Simulation summary

PET-MAD-S 1.6+D3(BJ) (machine-learned potential) gives In3P2Sb (Cm) a vt (polycrystal) of 2.220 km s⁻¹ and a Debye temperature from elastic constants of 242.9 K.
rSCAN gives Mn2GaC MAX phase (P63/mmc) (remark: doubtful: it includes the strain energy of another functional's geometry) a ΔHf of -0.22 eV atom⁻¹.
hybrid DFT (HSE06) predicts that IrPtAl2 (Cmme) has a vt (polycrystal) of 2.632 km s⁻¹ and a Debye temperature from elastic constants of 362.7 K.
PET-MAD-S 1.6 (machine-learned potential) predicts that Zr4Ru (I4/m) has a ΔHf of -0.26 eV atom⁻¹.
hybrid DFT (HSE06) predicts that Ta2NbCN2 (Pm) (strained +1.5% in shear between [100] and [010]) has a calculated VBM–CBM gap of 0.00 eV.
DFT (PBEsol) predicts that Hf3CN2 (P-62m) has a ΔHf of -1.07 eV atom⁻¹.
DFT (PBEsol) gives ZnCdAl2Ga2O8 (C2/m) a CBM effective mass of 0.27 m_0.
DFT (LDA) gives Al6PAs2Sb3 (P3m1) (under biaxial strain of -0.75% in the (0001) plane) a calculated smallest valence-to-conduction band gap at the same k-point of 0.300 eV.
LAK gives Ta2PtPd (Cmmm) (under biaxial strain of +1% in the (001) plane) (remark: doubtful) an E_strained − E_unstrained of 4.608 meV per atom.
DFT (PBEsol) gives Cu2CdGeSe2Te2 (Fmm2) a frequency of the lowest Γ-point optical mode (negative values denote imaginary frequencies) of 40.76 cm-1, a lattice thermal conductivity at 300 K, averaged over x, y and z of 3.828 W/m-K and a directionally averaged lattice thermal conductivity at 300 K without isotope scattering of 3.874 W/m-K.
hybrid DFT (HSE06) gives Ag4TiGeS6 (P1) a ΔHf of -0.55 eV atom⁻¹.
PET-OMat-S (machine-learned potential) gives BaHfBi2 (R-3m) (under biaxial strain of -1% in the (0001) plane) (remark: without LO-TO splitting) a highest Γ-point phonon frequency of 122 cm-1.
DFT (PBEsol) predicts that CuAl2-type AgIn2 (-3% (001) biaxial strain, out-of-plane dimension fixed) has an average DOS within approximately ±0.2 eV of the Fermi level of 0.359 states/eV per atom and a mean in-plane stress (negative in compression) of -5.737 GPa.
DFT (LDA) gives LiSrP (P-6m2) (+2.4% (11-20) biaxial strain, out-of-plane dimension fixed) a calculated VBM–CBM gap of 0.62 eV.
PET-OMAD-S (machine-learned potential) gives GaAl2N2Sb (P21) a ΔHf of -0.54 eV atom⁻¹.
DFT (PBEsol) gives FeNi5 (P2/m) a magnetization M of 0.99 Bohr magnetons per atom.